Relaxed structures from a DFT study of C on P's site at the coherent twin boundary on (111) in BP (F-43m); a rotation twin

They can include metastable forms, forms that only their symmetry keeps from distorting, and reference structures, such as a clean host or a free molecule. Many lattices were held, and may come from another functional. Learned potentials proposed many of the starting structures, and made any amorphous part.

A periodic cell with the fault and a point defect at one site (168 B, 1 C and 167 P atoms, charge -1), relaxed in r2SCAN:
336
Lattice="9.6139 -5.5506 0 0 11.1011 0 0 0 36.678" pbc="T T T"
B 3.205 0.016 0.015
B 1.617 2.768 0.014
B 4.794 2.768 0.015
P 4.807 -2.774 1.948
P 8.013 -2.775 1.948
P 0.005 0.003 1.95
P 6.404 0.003 1.949
P 8.011 2.776 1.948
P 0.001 5.55 1.948
P 3.205 5.545 1.95
P 6.409 5.55 1.948
P 1.603 8.327 1.948
P 3.205 0.03 1.993
P 1.628 2.761 1.993
P 4.781 2.761 1.993
B 6.41 -3.7 2.594
B 1.609 -0.927 2.597
B 4.801 -0.927 2.597
B 8.008 -0.922 2.594
B 0.002 1.857 2.597
B 6.408 1.857 2.597
B 1.598 4.621 2.597
B 4.812 4.621 2.597
B 8.016 4.628 2.594
B 0.001 7.401 2.594
B 3.205 7.397 2.594
B 3.205 1.851 2.84
P 6.41 -3.7 4.553
P 1.633 -0.88 4.552
P 4.776 -0.88 4.552
P 8.005 -0.921 4.554
P 0.054 1.855 4.552
C 3.205 1.85 4.553
P 6.355 1.855 4.552
P 1.626 4.577 4.552
P 4.783 4.577 4.552
P 8.018 4.629 4.554
P 0 7.401 4.553
P 3.205 7.394 4.555
B 1.802 1.041 5.121
B 4.607 1.041 5.121
B 3.204 3.47 5.121
B 8.04 -4.618 5.198
B 6.388 -1.829 5.198
B 9.611 -1.848 5.194
B 7.983 0.933 5.198
B 6.412 3.703 5.194
B 1.61 6.448 5.198
B 4.8 6.448 5.198
B 3.205 9.248 5.195
B 0.021 9.272 5.198
P 1.632 0.943 7.116
P 4.776 0.943 7.116
P 3.204 3.665 7.116
P 8.018 -4.623 7.154
P 3.204 -1.846 7.155
P 6.403 -1.845 7.154
P 8.004 0.927 7.154
P 0.003 3.699 7.155
P 6.406 3.699 7.155
P 1.603 6.469 7.154
P 4.805 6.469 7.154
P 0.005 9.256 7.154
B 8.01 -2.771 7.809
B 0.02 0.012 7.787
B 3.204 0.007 7.814
B 6.389 0.012 7.787
B 9.61 -0.001 7.809
B 1.607 2.773 7.814
B 4.801 2.773 7.814
B 8.012 2.78 7.809
B 3.204 5.528 7.787
B 6.412 5.55 7.809
B 1.605 8.324 7.809
B 4.803 8.324 7.809
P 8.01 -2.773 9.794
P 0.008 0.006 9.783
P 3.204 0.002 9.795
P 6.4 0.006 9.783
P 9.611 0 9.794
P 1.603 2.775 9.795
P 4.805 2.775 9.795
P 8.011 2.778 9.794
P 3.204 5.541 9.783
P 6.411 5.551 9.794
P 1.603 8.325 9.794
P 4.805 8.325 9.794
B 8.015 -4.625 10.451
B 3.204 -1.849 10.457
B 6.406 -1.847 10.451
B 1.604 0.927 10.458
B 4.804 0.927 10.458
B 8.007 0.926 10.451
B 0 3.701 10.457
B 3.204 3.698 10.459
B 6.408 3.701 10.457
B 1.603 6.472 10.451
B 4.804 6.473 10.451
B 0.001 9.255 10.451
P 8.012 -4.625 12.412
P 3.204 -1.85 12.416
P 6.408 -1.848 12.412
P 9.613 -1.849 12.416
P 1.601 0.926 12.416
P 4.806 0.926 12.416
P 8.009 0.925 12.412
P 3.204 3.701 12.416
P 6.409 3.701 12.416
P 1.603 6.475 12.412
P 4.805 6.475 12.412
P 0 9.253 12.412
B 6.408 -3.7 13.067
B 9.613 -3.7 13.072
B 1.601 -0.924 13.072
B 4.806 -0.925 13.072
B 8.01 -0.924 13.071
B 3.204 1.85 13.073
B 6.408 1.851 13.072
B 1.601 4.626 13.073
B 4.806 4.626 13.072
B 8.011 4.626 13.071
B -0.001 7.401 13.067
B 3.204 7.401 13.071
P 6.408 -3.7 15.032
P 9.613 -3.7 15.035
P 1.601 -0.925 15.035
P 4.806 -0.925 15.035
P 8.01 -0.924 15.034
P 3.203 1.851 15.035
P 6.408 1.851 15.035
P 9.613 1.851 15.032
P 1.601 4.626 15.035
P 4.806 4.626 15.035
P 8.011 4.626 15.034
P 3.204 7.401 15.034
B 9.613 -5.55 15.692
B 4.806 -2.775 15.691
B 8.01 -2.775 15.691
B 3.203 0 15.692
B 6.408 0 15.692
B 9.612 0.001 15.691
B 1.601 2.776 15.692
B 4.806 2.776 15.692
B 8.011 2.776 15.691
B 3.203 5.551 15.692
B 6.408 5.551 15.691
B 1.601 8.326 15.691
P 9.613 -5.55 17.655
P 4.806 -2.775 17.654
P 8.01 -2.775 17.654
P 3.204 0 17.655
P 6.408 0 17.655
P 9.613 0.001 17.654
P 1.601 2.776 17.655
P 4.806 2.776 17.655
P 8.011 2.776 17.654
P 3.204 5.551 17.655
P 6.408 5.551 17.654
P 1.601 8.326 17.654
B 8.01 -4.625 18.311
B 3.203 -1.85 18.311
B 6.408 -1.85 18.312
B 9.612 -1.85 18.311
B 1.601 0.925 18.312
B 4.806 0.926 18.311
B 8.01 0.926 18.311
B 3.203 3.701 18.311
B 6.408 3.701 18.311
B 9.613 3.701 18.312
B 1.601 6.476 18.311
B 4.806 6.476 18.312
P 8.011 -4.625 20.275
P 3.204 -1.85 20.275
P 6.408 -1.85 20.275
P 1.602 0.925 20.275
P 4.806 0.926 20.275
P 8.011 0.925 20.275
P -0.001 3.701 20.275
P 3.204 3.701 20.275
P 6.408 3.701 20.275
P 1.601 6.476 20.275
P 4.806 6.476 20.275
P -0.001 9.251 20.275
B 6.408 -3.7 20.932
B 1.601 -0.925 20.932
B 4.806 -0.925 20.931
B 8.011 -0.925 20.932
B -0.001 1.85 20.931
B 3.204 1.851 20.931
B 6.408 1.851 20.931
B 9.613 1.85 20.932
B 1.601 4.626 20.931
B 4.806 4.626 20.931
B 8.011 4.626 20.932
B 3.204 7.401 20.931
P 6.409 -3.7 22.895
P 1.602 -0.925 22.895
P 4.806 -0.925 22.895
P 8.011 -0.925 22.895
P -0.001 1.851 22.895
P 3.204 1.851 22.895
P 6.409 1.851 22.895
P 1.602 4.626 22.895
P 4.807 4.626 22.895
P 8.011 4.626 22.895
P 0 7.401 22.895
P 3.204 7.401 22.895
B 4.806 -2.775 23.551
B 8.011 -2.775 23.551
B 0 0 23.551
B 3.204 0 23.551
B 6.409 0 23.551
B 1.602 2.776 23.551
B 4.806 2.776 23.551
B 8.011 2.776 23.551
B 0 5.551 23.551
B 3.204 5.551 23.551
B 6.409 5.551 23.551
B 1.602 8.326 23.551
P 4.807 -2.775 25.514
P 8.011 -2.775 25.514
P 0 0.001 25.514
P 3.205 0.001 25.514
P 6.409 0.001 25.514
P 1.602 2.776 25.514
P 4.807 2.776 25.514
P 8.012 2.776 25.514
P 0 5.551 25.514
P 3.205 5.551 25.514
P 6.409 5.551 25.514
P 1.602 8.326 25.514
B 8.012 -4.625 26.171
B 3.205 -1.85 26.171
B 6.409 -1.85 26.171
B 1.602 0.926 26.171
B 4.807 0.926 26.171
B 8.011 0.926 26.171
B 0 3.701 26.171
B 3.205 3.701 26.171
B 6.409 3.701 26.17
B 1.602 6.476 26.171
B 4.807 6.476 26.171
B 0 9.252 26.171
P 8.012 -4.625 28.158
P 3.205 -1.85 28.158
P 6.409 -1.85 28.158
P 1.602 0.926 28.158
P 4.807 0.926 28.158
P 8.012 0.926 28.158
P 0 3.701 28.158
P 3.205 3.701 28.158
P 6.409 3.701 28.158
P 1.603 6.476 28.158
P 4.807 6.476 28.158
P 0 9.252 28.158
B 4.807 -2.775 28.818
B 8.012 -2.775 28.818
B 0 0 28.819
B 3.205 0.001 28.818
B 6.41 0 28.819
B 1.603 2.776 28.818
B 4.807 2.776 28.818
B 8.012 2.776 28.818
B 0.001 5.551 28.818
B 3.205 5.551 28.819
B 6.41 5.551 28.818
B 1.603 8.327 28.818
P 4.807 -2.774 30.78
P 8.013 -2.775 30.78
P 0 0 30.781
P 3.205 0.001 30.779
P 6.41 0 30.781
P 1.603 2.776 30.779
P 4.807 2.776 30.779
P 8.012 2.776 30.78
P 0.001 5.551 30.78
P 3.205 5.552 30.781
P 6.409 5.551 30.78
P 1.603 8.327 30.78
B 6.41 -3.7 31.433
B 1.603 -0.924 31.434
B 4.807 -0.924 31.435
B 8.014 -0.925 31.435
B 0.001 1.851 31.435
B 3.205 1.851 31.434
B 6.409 1.851 31.435
B 1.603 4.626 31.434
B 4.807 4.626 31.434
B 8.011 4.625 31.435
B 0.001 7.401 31.433
B 3.205 7.403 31.435
P 6.41 -3.7 33.397
P 1.603 -0.923 33.399
P 4.807 -0.923 33.399
P 8.015 -0.926 33.401
P 0.002 1.85 33.399
P 3.205 1.851 33.398
P 6.409 1.85 33.399
P 1.604 4.625 33.399
P 4.806 4.625 33.399
P 8.01 4.625 33.401
P 0.001 7.401 33.397
P 3.205 7.404 33.401
B 8.012 -4.625 34.05
B 3.205 -1.845 34.058
B 6.41 -1.85 34.05
B 1.604 0.926 34.054
B 4.806 0.926 34.054
B 8.013 0.926 34.05
B 0.005 3.699 34.058
B 3.205 3.699 34.055
B 6.406 3.698 34.058
B 1.603 6.476 34.05
B 4.807 6.476 34.05
B 0.001 9.252 34.05
P 8.013 -4.625 36.013
P 3.205 -1.84 36.027
P 6.41 -1.849 36.013
P 1.607 0.928 36.021
P 4.803 0.928 36.021
P 8.012 0.925 36.013
P 0.009 3.696 36.027
P 3.205 3.696 36.021
P 6.401 3.696 36.027
P 1.604 6.476 36.013
P 4.807 6.476 36.013
P 0.001 9.252 36.013
B 4.807 -2.775 36.666
B 8.013 -2.775 36.666
B 0.003 0.002 36.666
B 6.408 0.002 36.665
B 8.012 2.776 36.666
B 3.205 5.549 36.666
B 0.001 5.551 36.666
B 6.41 5.55 36.665
B 1.603 8.326 36.665

A periodic cell with the fault and a point defect at one site (168 B, 1 C and 167 P atoms, charge -1), relaxed in r2SCAN:
336
Lattice="9.6139 -5.5506 0 0 11.1011 0 0 0 36.678" pbc="T T T"
B 0.001 0.001 0.223
P 4.802 -2.771 1.938
P 8.036 -2.823 1.935
C 0.001 0.001 1.936
P 3.152 0.005 1.935
P 6.41 0.001 1.936
P 1.58 2.727 1.935
P 4.814 2.78 1.938
P 8.044 2.821 1.935
P 0.001 5.544 1.938
P 3.206 5.551 1.937
P 6.465 5.555 1.935
P 1.573 8.372 1.936
B 1.404 -0.809 2.505
B 0.002 1.621 2.505
B 8.213 4.741 2.505
B 6.408 -3.698 2.579
B 8.021 -0.952 2.582
B 4.78 -0.917 2.582
B 3.209 1.853 2.579
B 6.431 1.872 2.582
B 1.596 4.598 2.582
B 4.837 4.634 2.582
B 0.002 7.399 2.579
B 3.186 7.422 2.582
P 6.414 -3.701 4.541
P 1.573 -0.906 4.501
P 4.802 -0.922 4.539
P 8.015 -0.931 4.54
P 0.002 1.816 4.501
P 3.203 1.85 4.541
P 6.416 1.856 4.54
P 1.602 4.62 4.539
P 4.816 4.628 4.54
P 8.044 4.644 4.501
P 0.002 7.406 4.541
P 3.202 7.407 4.54
B 8.019 -4.628 5.197
B 3.187 -1.837 5.172
B 6.408 -1.85 5.193
B 1.599 0.923 5.197
B 4.81 0.929 5.193
B 8.016 0.924 5.193
B 0.002 3.678 5.172
B 3.21 3.701 5.193
B 6.431 3.713 5.172
B 1.602 6.474 5.193
B 4.808 6.48 5.193
B 0.002 9.259 5.198
P 3.197 -1.843 7.142
P 0.002 3.691 7.142
P 6.42 3.707 7.142
P 8.014 -4.624 7.154
P 6.41 -1.849 7.153
P 1.603 0.926 7.154
P 4.809 0.928 7.153
P 8.014 0.925 7.153
P 3.208 3.702 7.153
P 1.603 6.476 7.153
P 4.808 6.479 7.153
P 0.002 9.253 7.154
B 4.803 -2.77 7.805
B 8.013 -2.776 7.811
B 0.002 0.001 7.814
B 3.205 0.003 7.811
B 6.411 0.002 7.811
B 1.605 2.775 7.811
B 4.815 2.78 7.805
B 8.016 2.777 7.811
B 0.002 5.545 7.805
B 3.207 5.552 7.811
B 6.413 5.554 7.811
B 1.602 8.328 7.811
P 4.806 -2.772 9.794
P 8.013 -2.773 9.797
P 0.002 0.002 9.799
P 3.206 0.002 9.797
P 6.411 0.002 9.797
P 1.604 2.777 9.797
P 4.811 2.778 9.794
P 8.013 2.777 9.797
P 0.002 5.55 9.794
P 3.206 5.553 9.797
P 6.411 5.552 9.797
P 1.604 8.328 9.797
B 8.013 -4.624 10.46
B 3.206 -1.848 10.459
B 6.41 -1.849 10.458
B 1.604 0.927 10.46
B 4.809 0.927 10.458
B 8.013 0.926 10.458
B 0.001 3.702 10.459
B 3.207 3.702 10.458
B 6.411 3.703 10.459
B 1.603 6.477 10.458
B 4.808 6.478 10.458
B 0.001 9.253 10.46
P 8.012 -4.624 12.419
P 3.205 -1.849 12.419
P 6.41 -1.849 12.418
P 1.603 0.927 12.419
P 4.808 0.927 12.418
P 8.013 0.926 12.418
P 0.001 3.702 12.419
P 3.206 3.702 12.418
P 6.41 3.702 12.419
P 1.603 6.477 12.419
P 4.808 6.478 12.419
P 0.001 9.252 12.42
B 6.41 -3.699 13.076
B 1.603 -0.924 13.076
B 4.807 -0.924 13.075
B 8.012 -0.924 13.075
B 0.001 1.852 13.076
B 3.205 1.852 13.076
B 6.41 1.852 13.076
B 1.603 4.627 13.075
B 4.807 4.627 13.076
B 8.012 4.627 13.076
B 0 7.402 13.076
B 3.205 7.402 13.076
P 6.409 -3.699 15.039
P 1.602 -0.924 15.039
P 4.807 -0.924 15.039
P 8.011 -0.924 15.039
P 0 1.851 15.039
P 3.205 1.851 15.039
P 6.409 1.851 15.039
P 1.603 4.626 15.039
P 4.807 4.626 15.039
P 8.012 4.626 15.039
P 0 7.401 15.039
P 3.205 7.401 15.039
B 4.807 -2.775 15.696
B 8.011 -2.775 15.696
B 0 0.001 15.696
B 3.204 0.001 15.696
B 6.409 0.001 15.696
B 1.602 2.776 15.695
B 4.807 2.776 15.696
B 8.011 2.776 15.696
B 0 5.551 15.696
B 3.204 5.551 15.696
B 6.409 5.551 15.695
B 1.602 8.326 15.696
P 4.806 -2.775 17.659
P 8.011 -2.775 17.659
P -0.001 0 17.659
P 3.204 0 17.659
P 6.408 0 17.659
P 1.601 2.775 17.659
P 4.806 2.775 17.659
P 8.011 2.775 17.659
P -0.001 5.551 17.659
P 3.204 5.551 17.659
P 6.408 5.551 17.659
P 1.601 8.326 17.659
B 8.01 -4.626 18.315
B 3.203 -1.85 18.316
B 6.408 -1.85 18.315
B 9.613 -1.85 18.315
B 1.601 0.925 18.315
B 4.806 0.925 18.315
B 8.01 0.925 18.315
B 3.203 3.7 18.315
B 6.408 3.7 18.316
B 9.613 3.7 18.315
B 1.601 6.476 18.315
B 4.806 6.476 18.315
P 6.408 -1.851 20.279
P 9.612 -1.851 20.279
P 1.601 0.924 20.279
P 4.805 0.925 20.279
P 8.01 0.925 20.279
P 3.203 3.7 20.279
P 6.408 3.7 20.279
P 9.612 3.7 20.279
P 1.601 6.475 20.279
P 4.805 6.475 20.279
P 8.01 6.475 20.279
P 3.203 9.25 20.279
B 9.612 -3.701 20.935
B 4.805 -0.926 20.935
B 8.01 -0.926 20.935
B 3.203 1.849 20.935
B 6.407 1.85 20.935
B 9.612 1.85 20.935
B 1.6 4.625 20.935
B 4.805 4.625 20.935
B 8.01 4.625 20.935
B 3.203 7.4 20.935
B 6.408 7.4 20.935
B 1.601 10.175 20.935
P 9.612 -3.701 22.899
P 4.805 -0.926 22.899
P 8.01 -0.926 22.899
P 3.203 1.85 22.899
P 6.407 1.85 22.899
P 9.612 1.849 22.899
P 1.6 4.625 22.899
P 4.805 4.625 22.899
P 8.01 4.625 22.899
P 3.203 7.4 22.899
P 6.407 7.4 22.899
P 1.6 10.175 22.899
B 8.01 -2.776 23.555
B 3.203 -0.001 23.554
B 6.407 -0.001 23.554
B 9.612 -0.001 23.554
B 1.6 2.775 23.555
B 4.805 2.774 23.555
B 8.009 2.774 23.555
B 3.203 5.55 23.554
B 6.407 5.55 23.555
B 9.612 5.55 23.554
B 1.6 8.325 23.555
B 4.805 8.325 23.554
P 8.01 -2.776 25.517
P 3.203 -0.001 25.517
P 6.407 -0.001 25.517
P 9.612 0 25.517
P 1.6 2.775 25.517
P 4.805 2.775 25.518
P 8.01 2.775 25.518
P 6.408 5.55 25.517
P 3.203 5.55 25.517
P 9.612 5.55 25.517
P 1.601 8.325 25.517
P 4.805 8.325 25.517
B 6.408 -1.851 26.174
B 9.612 -1.85 26.174
B 1.6 0.925 26.173
B 4.805 0.924 26.173
B 8.01 0.925 26.174
B 3.203 3.7 26.174
B 6.407 3.7 26.174
B 9.612 3.7 26.173
B 1.6 6.475 26.174
B 4.805 6.475 26.173
B 8.01 6.475 26.173
B 3.203 9.25 26.174
P 6.408 -1.851 28.161
P 9.612 -1.85 28.162
P 1.6 0.925 28.161
P 4.805 0.925 28.161
P 8.01 0.925 28.161
P 3.202 3.7 28.161
P 6.407 3.7 28.162
P 9.612 3.701 28.16
P 1.6 6.476 28.161
P 4.805 6.475 28.161
P 8.01 6.475 28.161
P 3.203 9.251 28.162
B 9.612 -5.551 28.82
B 4.807 -2.776 28.822
B 8.01 -2.776 28.821
B 3.203 0 28.821
B 6.408 0 28.819
B 9.612 0.002 28.822
B 1.601 2.775 28.821
B 4.804 2.774 28.822
B 8.01 2.776 28.821
B 3.203 5.551 28.82
B 6.408 5.551 28.821
B 1.6 8.326 28.821
P 9.612 -5.55 30.782
P 4.808 -2.777 30.784
P 8.011 -2.776 30.783
P 3.202 0 30.783
P 6.408 0 30.78
P 9.612 0.003 30.784
P 1.6 2.774 30.783
P 4.803 2.774 30.784
P 8.01 2.777 30.783
P 3.203 5.551 30.78
P 6.409 5.55 30.783
P 1.6 8.328 30.783
B 6.412 -3.703 31.441
B 9.613 -3.702 31.438
B 1.6 -0.924 31.438
B 4.806 -0.925 31.434
B 8.011 -0.925 31.434
B 3.199 1.848 31.441
B 6.408 1.851 31.434
B 9.613 1.855 31.441
B 1.601 4.626 31.434
B 4.806 4.626 31.434
B 8.012 4.626 31.438
B 3.203 7.401 31.434
P 6.417 -3.705 33.41
P 1.598 -0.923 33.404
P 4.806 -0.925 33.396
P 8.012 -0.925 33.396
P -0.001 1.846 33.404
P 3.196 1.845 33.41
P 6.409 1.851 33.396
P 1.601 4.625 33.396
P 4.807 4.625 33.397
P 8.015 4.628 33.404
P -0.001 7.411 33.41
P 3.204 7.402 33.396
B 6.409 -1.85 34.049
B 3.203 -1.849 34.049
B 4.807 0.926 34.049
B 8.012 0.926 34.049
B 0 3.699 34.049
B 3.204 3.7 34.049
B 6.411 3.702 34.049
B 1.602 6.476 34.049
B 4.807 6.476 34.049
B 8.024 -4.633 34.076
B 1.589 0.918 34.076
B 0 9.267 34.076
P 6.41 -1.851 36.01
P 3.2 -1.847 36.011
P 4.806 0.926 36.01
P 8.013 0.926 36.01
P 0.001 3.695 36.011
P 3.205 3.7 36.009
P 6.415 3.704 36.011
P 1.602 6.477 36.01
P 4.808 6.476 36.01
P 8.038 -4.64 36.055
P 1.577 0.91 36.054
P 0 9.282 36.055
B 4.804 -2.772 36.655
B 8.008 -2.78 36.659
B 3.204 0.007 36.659
B 6.41 0.001 36.655
B 1.608 2.771 36.659
B 4.811 2.778 36.655
B 8.019 2.774 36.659
B 0.001 5.546 36.656
B 3.205 5.551 36.655
B 6.412 5.558 36.659
B 1.596 8.325 36.659

A periodic cell with the fault and a point defect at one site (168 B, 1 C and 167 P atoms, charge -1), relaxed in r2SCAN:
336
Lattice="9.6139 -5.5506 0 0 11.1011 0 0 0 36.678" pbc="T T T"
P 4.807 -2.775 1.944
P 8.012 -2.775 1.944
P 0.001 0 1.944
P 3.205 0 1.944
P 6.41 0 1.944
P 1.603 2.775 1.944
P 4.808 2.775 1.944
P 8.012 2.775 1.944
P 0.001 5.551 1.944
P 3.205 5.551 1.944
P 6.41 5.551 1.944
P 1.603 8.326 1.944
B 6.41 -3.7 2.599
B 1.603 -0.925 2.599
B 4.808 -0.925 2.599
B 8.012 -0.925 2.599
B 0.001 1.85 2.599
B 3.205 1.85 2.599
B 6.41 1.85 2.599
B 1.603 4.625 2.599
B 4.808 4.626 2.599
B 8.012 4.626 2.599
B 0.001 7.401 2.599
B 3.205 7.401 2.599
P 6.41 -3.7 4.563
P 1.603 -0.925 4.563
P 4.808 -0.925 4.564
P 8.012 -0.925 4.564
P 0.001 1.85 4.563
P 3.205 1.85 4.563
P 6.41 1.85 4.564
P 1.603 4.626 4.564
P 4.808 4.626 4.564
P 8.012 4.626 4.563
P 0.001 7.401 4.563
P 3.205 7.401 4.563
B 8.012 -4.625 5.218
B 6.41 -1.85 5.219
B 3.205 -1.85 5.218
B 1.603 0.925 5.218
B 4.808 0.925 5.219
B 8.013 0.925 5.219
B 0.001 3.7 5.218
B 3.206 3.7 5.219
B 6.41 3.701 5.218
B 1.603 6.476 5.219
B 4.808 6.476 5.219
B 0.001 9.251 5.218
P 8.013 -4.625 7.181
P 6.41 -1.85 7.182
P 3.205 -1.85 7.182
P 1.603 0.925 7.181
P 4.808 0.926 7.182
P 8.013 0.925 7.182
P 0.001 3.7 7.181
P 3.206 3.7 7.182
P 6.411 3.701 7.181
P 1.603 6.476 7.182
P 4.808 6.476 7.182
P 0.001 9.252 7.181
B 4.807 -2.774 7.838
B 8.013 -2.775 7.838
B 0.001 0 7.837
B 3.205 0 7.838
B 6.41 0 7.836
B 1.603 2.775 7.838
B 4.809 2.776 7.838
B 8.013 2.776 7.838
B 0.001 5.549 7.839
B 3.206 5.551 7.837
B 6.411 5.551 7.838
B 1.603 8.327 7.838
P 4.806 -2.773 9.827
P 8.013 -2.776 9.825
P 0.001 0 9.825
P 3.204 0.001 9.826
P 6.41 0 9.823
P 1.603 2.774 9.825
P 4.81 2.777 9.827
P 8.014 2.777 9.825
P 0.001 5.548 9.827
P 3.206 5.551 9.823
P 6.412 5.551 9.825
P 1.602 8.327 9.825
B 8.014 -4.626 10.486
B 6.41 -1.85 10.482
B 3.201 -1.848 10.489
B 1.602 0.925 10.486
B 4.808 0.926 10.482
B 8.013 0.925 10.482
B 0.001 3.696 10.489
B 3.206 3.701 10.482
B 6.414 3.703 10.489
B 1.603 6.476 10.482
B 4.808 6.476 10.482
B 0.001 9.253 10.486
P 8.017 -4.628 12.449
P 6.41 -1.851 12.442
P 1.6 0.923 12.449
P 4.808 0.926 12.442
P 8.013 0.925 12.442
P 3.206 3.7 12.442
P 1.603 6.476 12.442
P 4.809 6.476 12.442
P 0.001 9.256 12.449
P 3.198 -1.845 12.455
P 0.001 3.691 12.455
P 6.419 3.705 12.455
B 6.412 -3.701 13.094
B 1.59 -0.917 13.121
B 4.808 -0.925 13.094
B 8.013 -0.925 13.094
B 0.001 1.835 13.121
B 3.204 1.849 13.094
B 6.41 1.851 13.094
B 1.603 4.625 13.094
B 4.808 4.625 13.094
B 8.026 4.633 13.121
B 0.001 7.403 13.094
B 3.206 7.401 13.094
P 6.416 -3.704 15.056
P 1.578 -0.91 15.1
P 4.807 -0.925 15.055
P 8.013 -0.926 15.055
P 0.001 1.82 15.099
P 3.201 1.847 15.056
P 6.41 1.851 15.055
P 1.603 4.625 15.055
P 4.809 4.625 15.055
P 8.039 4.64 15.099
P 0.001 7.407 15.056
P 3.206 7.402 15.055
B 4.812 -2.778 15.701
B 8.019 -2.774 15.704
B 3.204 -0.007 15.704
B 6.41 0 15.7
B 1.596 2.777 15.704
B 4.804 2.773 15.701
B 8.008 2.78 15.704
B 6.412 5.544 15.704
B 0.001 5.555 15.701
B 3.205 5.551 15.7
B 1.608 8.331 15.704
B 0.001 0 15.946
P 4.814 -2.779 17.661
P 8.043 -2.82 17.659
C 0.001 0 17.659
P 3.151 -0.004 17.658
P 6.41 0 17.659
P 1.572 2.73 17.659
P 4.802 2.771 17.661
P 8.036 2.824 17.658
P 6.464 5.546 17.659
P 0.001 5.558 17.661
P 3.205 5.55 17.659
P 1.58 8.375 17.658
B 8.212 -4.741 18.228
B 1.403 0.81 18.228
B 0.001 9.481 18.228
B 3.208 -1.852 18.302
B 6.431 -1.871 18.305
B 4.78 0.917 18.305
B 8.02 0.953 18.305
B 0.001 3.703 18.301
B 3.185 3.679 18.305
B 6.407 3.699 18.302
B 1.596 6.504 18.305
B 4.836 6.468 18.305
P 8.043 -4.643 20.224
P 1.572 0.907 20.224
P 0.001 9.286 20.224
P 6.415 -1.855 20.262
P 3.202 -1.848 20.264
P 4.801 0.923 20.262
P 8.014 0.932 20.262
P 0.001 3.697 20.264
P 3.201 3.695 20.262
P 6.413 3.702 20.264
P 1.601 6.482 20.262
P 4.814 6.474 20.262
B 6.429 -3.712 20.894
B 1.597 -0.922 20.921
B 4.808 -0.928 20.916
B 8.014 -0.923 20.915
B 0.001 1.844 20.921
B 3.185 1.839 20.894
B 6.407 1.851 20.916
B 1.601 4.628 20.916
B 4.807 4.622 20.916
B 8.018 4.629 20.92
B 0.001 7.423 20.894
B 3.208 7.401 20.915
P 6.419 -3.706 22.866
P 1.602 -0.925 22.878
P 4.808 -0.927 22.877
P 8.013 -0.924 22.877
P 0 1.849 22.878
P 3.196 1.845 22.866
P 6.408 1.85 22.877
P 1.602 4.627 22.877
P 4.807 4.624 22.877
P 8.013 4.626 22.878
P 0 7.411 22.866
P 3.206 7.401 22.877
B 4.813 -2.779 23.527
B 8.013 -2.776 23.533
B 0 0 23.536
B 3.204 -0.002 23.533
B 6.409 0 23.534
B 1.601 2.775 23.533
B 4.802 2.772 23.527
B 8.011 2.777 23.533
B 6.411 5.549 23.533
B 0 5.557 23.527
B 3.205 5.55 23.534
B 1.603 8.327 23.533
P 4.81 -2.777 25.492
P 8.012 -2.775 25.494
P 0 0 25.496
P 3.205 0 25.494
P 6.409 0 25.495
P 1.603 2.775 25.494
P 4.805 2.774 25.492
P 8.012 2.775 25.494
P 0 5.553 25.492
P 3.205 5.551 25.495
P 6.409 5.551 25.494
P 1.602 8.325 25.494
B 8.012 -4.626 26.153
B 3.206 -1.851 26.151
B 6.41 -1.851 26.153
B 1.602 0.925 26.154
B 4.807 0.925 26.153
B 8.012 0.925 26.153
B 0 3.702 26.15
B 3.204 3.7 26.153
B 6.408 3.7 26.15
B 1.602 6.476 26.153
B 4.808 6.475 26.153
B 0 9.251 26.154
P 8.011 -4.626 28.14
P 3.205 -1.851 28.138
P 6.409 -1.85 28.14
P 1.602 0.925 28.14
P 4.807 0.925 28.139
P 8.012 0.925 28.139
P 0 3.701 28.138
P 3.205 3.7 28.139
P 6.409 3.7 28.138
P 1.602 6.476 28.14
P 4.807 6.476 28.139
P 0 9.251 28.14
B 4.807 -2.775 28.802
B 8.012 -2.775 28.801
B 0 0 28.802
B 3.205 0 28.801
B 6.409 0 28.802
B 1.602 2.775 28.801
B 4.807 2.775 28.802
B 8.011 2.775 28.801
B 0 5.551 28.802
B 3.205 5.551 28.801
B 6.409 5.55 28.801
B 1.603 8.326 28.801
P 4.807 -2.775 30.762
P 8.011 -2.775 30.761
P 0 0 30.762
P 3.205 0 30.762
P 6.409 0 30.762
P 1.602 2.775 30.762
P 4.807 2.775 30.762
P 8.011 2.775 30.762
P 0 5.55 30.762
P 3.205 5.551 30.762
P 6.409 5.55 30.761
P 1.602 8.326 30.762
B 6.409 -3.7 31.418
B 1.602 -0.925 31.418
B 4.807 -0.925 31.418
B 8.012 -0.925 31.418
B 0 1.85 31.418
B 3.205 1.85 31.418
B 6.409 1.85 31.418
B 1.602 4.625 31.418
B 4.807 4.625 31.418
B 8.012 4.626 31.418
B 0 7.401 31.418
B 3.205 7.401 31.418
P 6.409 -3.7 33.381
P 1.602 -0.925 33.381
P 4.807 -0.925 33.382
P 8.012 -0.925 33.382
P 0 1.85 33.381
P 3.205 1.85 33.382
P 6.409 1.85 33.382
P 1.602 4.625 33.382
P 4.807 4.625 33.382
P 8.012 4.625 33.381
P 0 7.401 33.382
P 3.205 7.401 33.382
B 8.012 -4.625 34.038
B 3.205 -1.85 34.038
B 6.409 -1.85 34.038
B 1.602 0.925 34.038
B 4.807 0.925 34.038
B 8.012 0.925 34.038
B 0 3.7 34.038
B 3.205 3.7 34.038
B 6.409 3.7 34.038
B 1.603 6.476 34.038
B 4.807 6.476 34.038
B 0 9.251 34.038
P 8.012 -4.625 36.002
P 3.205 -1.85 36.002
P 6.409 -1.85 36.002
P 1.603 0.925 36.002
P 4.807 0.925 36.002
P 8.012 0.925 36.002
P 0 3.7 36.002
P 3.205 3.7 36.002
P 6.41 3.7 36.002
P 1.603 6.476 36.002
P 4.807 6.476 36.002
P 0 9.251 36.002
B 4.807 -2.775 36.658
B 8.012 -2.775 36.658
B 0 0 36.658
B 3.205 0 36.658
B 6.41 0 36.658
B 1.603 2.775 36.658
B 4.808 2.775 36.658
B 8.012 2.775 36.657
B 0 5.55 36.658
B 3.205 5.551 36.658
B 6.41 5.551 36.658
B 1.603 8.326 36.658
